{"compound": "Y2Te2Se", "space_group": "R-3m", "method": "r2SCAN+rVV10", "vacuum potential step across an isolated monolayer [eV]": 0.00}
{"compound": "Co₅Al₄Si", "space_group": "P4/mmm, No. 123", "method": "DFT (r2SCAN)", "shear modulus μ [GPa]": 118, "Young's modulus of elasticity [GPa]": 295}
{"compound": "Y₄RhAl", "space_group": "F4̄3m, No. 216", "method": "DFT (r2SCAN)", "volume per atom [Å3/atom]": 25.7}
{"compound": "Ag₂BeSiS₄", "space_group": "I4̄, No. 82", "method": "r2SCAN+rVV10", "{001} Wulff area fraction [%]": 1}